First-principles data

DFT-PBEsol gives Ta3Nb3C2N4 in Cm a formation energy of -1.07 eV per atom.
DFT-PBE predicts that In3Ga3P5As in Cm has a formation energy of -0.30 eV per atom.
PBE+D3(BJ) predicts that MgZnO2 in R-3m (remark: doubtful: it includes the strain energy of another functional's geometry) has a formation energy of -2.11 eV per atom.
PET-OMat-S (machine-learned potential) predicts that CsRbNi2Cl6 in P-6m2 has a formation energy of -1.37 eV per atom.